substrate-free HfO2 film with a thickness of 5 cation layers, cut parallel to the (111) plane of the polar Pca21 crystal, polar c axis, coverage of 4 H2O per 45 Å² on each face | r2SCAN+rVV10 (remark: not checked against measurements) | mean metal–OH distance for OH bonded to 2 metal atoms at the positive polar face 2.18 Å | mean atoms-in-molecules (AIM) charge of OH shared by 2 cations on the positively poled face -0.71 e | mean metal–OH distance for OH bonded to 3 metal atoms at the positive polar face 2.28 Å | mean atoms-in-molecules (AIM) charge of OH shared by 3 cations on the positively poled face -0.69 e | ⟨d(M–H2O)⟩ for H2O bound to 1 cation on the P+ face 2.41 Å | mean atoms-in-molecules (AIM) charge of H2O linked to 1 cation on the positively poled face -0.01 e
freestanding Hf0.5Zr0.5O2 membrane with (111) faces and 5 cation layers, derived from the centrosymmetric Pbcn polymorph, hkl relative to a 4.9 Å × 5.7 Å × 5.2 Å cell, alternating Hf and Zr cation planes, each surface covered with 2 H2O per 48 Å² cell | r2SCAN+rVV10 (remark: not checked against measurements; sensitive to the arrangement of H) | average bond length d of OH with 2 cation neighbors on the higher-vacuum-level side 2.14 Å | mean q_Bader of OH bound to 2 cations (face with higher E_vac) -0.68 e | mean bond distance of H2O attached to 1 cation on the side with the higher vacuum level 2.25 Å | average Bader charge of H2O bonded to 1 cation on the surface with the higher vacuum level 0.00 e
a free-standing (011) film of 8 cation layers cut from polar orthorhombic (Pca21) ZrO2, polar axis c, with 1 HCl taken up on each face per 38 Å² cell | r2SCAN+rVV10 (remark: not checked against measurements; it may have no barrier to the lower form; only metastable) | average cation–OH bond length for 2-fold coordinated OH on the negative polar surface 2.20 Å | Bader charge averaged over OH species bonded to 2 cations at the surface with negative bound charge -0.70 e